{"compound": "SnHfO₄", "space_group": "Cmmm", "method": "DFT-PBE", "volume [Å3/atom]": 12.7}
{"compound": "Mg₃Al₂N₄", "space_group": "C2/c", "system": "+2.4% uniaxial strain along [100]", "method": "DFT-PBE", "volume [Å3/atom]": 11.2}
{"compound": "Hf3TiO8", "space_group": "P-43m", "method": "DFT-PBEsol", "ΔH_f [eV/atom]": -3.52}
{"compound": "ordered Cd₀.₈Hg₀.₂Se", "space_group": "R3m", "method": "r2SCAN+D4", "remark": "doubtful: it includes the strain energy of another functional's geometry", "ΔH_f [eV/atom]": -0.63}
{"compound": "MoPtSi", "space_group": "F-43m", "method": "DFT-PBEsol", "lowest zone-centre optic mode frequency (negative when imaginary) [1/cm]": 219.8}
{"compound": "cristobalite-type GeO₂", "space_group": "P4₁2₁2", "method": "PET-OMAD-S (machine-learned potential)", "lowest zone-centre optic mode frequency (negative when imaginary) [1/cm]": 66.26}
{"compound": "CuCdS₂", "space_group": "C2/m", "method": "WC", "remark": "without LO-TO splitting", "highest-frequency Γ mode without LO–TO splitting [1/cm]": 319}
{"compound": "Ti2CuAl", "space_group": "Cmmm", "system": "at 6 GPa", "method": "DFT-r2SCAN", "electronic density of states near the Fermi level (within about 0.2 eV) [states/eV per atom]": 0.896, "mean carrier speed at the Fermi energy [10⁵ m/s]": 3.275}
{"compound": "V₂NiO₃F₃", "space_group": "Pc", "method": "PBE+U", "lattice parameter a [angstrom]": 4.707, "unit-cell edge length b [angstrom]": 4.701, "unit-cell parameter c [angstrom]": 10.36, "lattice parameter β (conventional cell) [°]": 117.0}
{"compound": "HfPtSe₄", "space_group": "P2/m", "method": "DFT-HSE06", "theoretical bandgap energy [eV]": 0.52}
{"compound": "monoclinic ZrO2", "space_group": "P21/c", "system": "+0.8% biaxial strain in the (010) plane", "method": "DFT-PBEsol", "remark": "doubtful", "harmonic mean of the directional hole effective masses [mₑ]": 2.521}
{"compound": "GaBP₂", "space_group": "P4̄m2", "system": "-2% biaxial strain in the (001) plane", "method": "DFT-PBEsol", "volume [Å3/atom]": 15.1}